compound; symmetry; system; method; remark; total magnetic moment per cell [Bohr magnetons]; largest on-site spin moment [Bohr magnetons]
SnSi9; Cm; neutral Si vacancy (site 6 of 9), 30-atom cell; revTPSS; doubtful: the moment doesn't fit the electron count, so bands are partly filled on this k-mesh; 0.667; 0.078
orthorhombic aluminium antimonide; Cmc21; neutral antimony-site vacancy, 32-atom supercell at +1.2% (11-20) epitaxial strain; DFT (PBE); -; 0.992; 0.098
monoclinic Ge3Si3N8; Pm; antimony at the silicon position (site 3 of 3), substituted fraction x = 1/6; DFT (PBEsol); doubtful; 0.500; 0.100
monoclinic Ga2Te2S; Cc; neutral gallium-site vacancy (next to 2 S and 2 Te), 40-atom supercell; PBEsol+D3; doubtful: the moment doesn't fit the electron count, so bands are partly filled on this k-mesh; 0.616; 0.090
cuprite red copper oxide; -; manganese at the copper position, substituted fraction x = 1/32; r2SCAN meta-GGA; doubtful: the moment doesn't fit the electron count, so bands are partly filled on this k-mesh; 4.25; 3.475
trigonal gallium monoarsenide; P3m1; manganese at the gallium position, substituted fraction x = 1/18; DFT-LDA; -; 4; 4.115
trigonal In5GaP6; P3m1; neutral gallium interstitial, 36-atom supercell; revPBE; doubtful; 0.334; 0.025
SnSi4C5; P3m1; neutral Si vacancy (site 1 of 4), 30-atom cell; DFT (PBE); doubtful: the moment doesn't fit the electron count, so bands are partly filled on this k-mesh; 1.129; 0.177